Calculated properties

Task: estimate the PBEsol result for the P_S defect (next to 5 Pb and 1 Sn) in monoclinic Pb₄SnS₅ in C2/m (site fraction 1/15).
Answer: computed gap between filled and empty levels 0.000 eV

Task: estimate the PBEsol result for tetragonal BaRh₂Zn₂ in I4/mmm.
Answer: formation energy -0.22 eV/atom

Task: estimate the PET-OMat-S (machine-learned potential) result for a tetragonal NiAuIn₄(101) slab in P4/mmm (11.0 Å thin film).
Answer: surface energy 0.57 J/m2

Task: estimate the MACE-MPA-0 (machine-learned potential) result for monoclinic Ba₃Pb₅Si₄O₁₆ in Pm.
Answer: highest zone-centre vibration of the computed cell 871.0 cm⁻¹